Calculated properties

HSE06 predicts that Ga substituting for Ag in delafossite AgInO2 (R-3m) (1 in 7) has a substitutional energy of -0.4 eV.

MACE-MPA-0 (machine-learned potential) predicts that a Co substitutional on Mn (CoMn) (next to 6 Al and 6 Mn) in γ2-Mn5Al8 (R3m, rhombohedral) (site fraction 1/10) has a substitutional energy of -0.1 eV.

PET-OMat-S (machine-learned potential) gives Ti substituting for Y (site 1 of 3) in Y6NiI10 (P-1) (1 in 12) a substitutional energy of 1.9 eV.

HSE06 predicts that a Ga substitutional on Sn (GaSn) in L12 Pt3Sn (site fraction 1/8) has a substitutional energy of -0.2 eV.

r²SCAN predicts that Pb substituting for In (site 2 of 4) in In4Au3SnBi (P3m1) (1 in 16) has a substitutional energy of 0.4 eV.

optB88-vdW gives a Mo substitutional on Nb (MoNb) in NbNi5 (F-43m, cubic) (site fraction 1/4) (remark: doubtful: it includes the strain energy of another functional's geometry) a substitutional energy of 1.2 eV.

r²SCAN predicts that a Sb substitutional on Ge (SbGe) (8-fold site) in Pd25Ge9 (P-3, trigonal) (site fraction 1/9) has a substitutional energy of 0.3 eV.

PBEsol+D3(BJ) predicts that Cd substituting for Ga (site 3 of 3) in Ga3AlAs4 (P21) (1 in 12) (remark: doubtful: it includes the strain energy of another functional's geometry) has a substitutional energy of 0.8 eV.

SevenNet-l3i5 (machine-learned potential) predicts that a Pd substitutional on Cu (PdCu) in La5CuBi3 (P63/mcm, hexagonal) (site fraction 1/4) has a substitutional energy of -1.3 eV.

SevenNet-0 (machine-learned potential) gives a Zn substitutional on Ir (ZnIr) (4-fold site) in Mg2Ir5CuB2 (P4/mbm, tetragonal) (site fraction 1/20) a substitutional energy of 0.4 eV.

optB88-vdW gives Bi substituting for Cu in CuInTe2 (I-42d) (1 in 8) (remark: doubtful: it includes the strain energy of another functional's geometry) a substitutional energy of 1.7 eV.

PBEsol predicts that a Pt substitutional on Ca (PtCa) in infinite-layer CaCuO2 (site fraction 1/8) has a substitutional energy of 7.4 eV.